Computed values

cubic TiLaO3 (Pm-3m), +1.2% (001) biaxial strain by r2SCAN => average DOS within approximately ±0.2 eV of the Fermi level 0.416 states/eV per atom, energy relative to the unstrained structure 3.246 meV per atom, ⟨σ∥⟩ (tension positive) 3.897 GPa
hexagonal SnFe3, non-spin-polarized by PBEsol => average DOS within approximately ±0.2 eV of the Fermi level 3.081 states/eV per atom